Computed values

1. Hf₂ZrZn (space group P4mm, #99): DFT-r2SCAN avg. Bader vol. (Hf) 20.8 Å3, avg. Bader vol. (Zr) 19.8 Å3, avg. Bader vol. (Zn) 20.6 Å3
2. MgAu₆In (space group Amm2, #38): DFT-r2SCAN avg. Bader vol. (Mg) 5.7 Å3, avg. Bader vol. (Au) 20.4 Å3, avg. Bader vol. (In) 14.8 Å3
3. Au₂Zn₃Ga (space group Pmc2₁, #26): DFT-r2SCAN avg. Bader vol. (Au) 22.0 Å3, avg. Bader vol. (Zn) 13.2 Å3, avg. Bader vol. (Ga) 14.7 Å3
4. NaTbSi₂O₆ (space group P2₁/c, #14): DFT-r2SCAN avg. Bader vol. (Na) 9.3 Å3, avg. Bader vol. (Tb) 13.9 Å3, avg. Bader vol. (Si) 2.8 Å3, avg. Bader vol. (O) 17.5 Å3
5. Sr2YMnO5 (space group Cmc21): r2SCAN+U avg. Bader vol. (Sr) 16.6 Å3, avg. Bader vol. (Y) 12.4 Å3, avg. Bader vol. (Mn) 9.1 Å3, avg. Bader vol. (O) 14.9 Å3
6. Rb3CeNd2Se6 (space group C2/m): r2SCAN+rVV10 avg. Bader vol. (Rb) 28.7 Å3, avg. Bader vol. (Ce) 21.6 Å3, avg. Bader vol. (Nd) 20.3 Å3, avg. Bader vol. (Se) 40.2 Å3
7. MgSiS3 (space group P21/m): r2SCAN+rVV10 avg. Bader vol. (Mg) 5.7 Å3, avg. Bader vol. (Si) 6.1 Å3, avg. Bader vol. (S) 31.7 Å3
8. Y₂PdCu₂ (space group C2/m, #12): DFT-r2SCAN avg. Bader vol. (Y) 16.7 Å3, avg. Bader vol. (Pd) 24.1 Å3, avg. Bader vol. (Cu) 21.3 Å3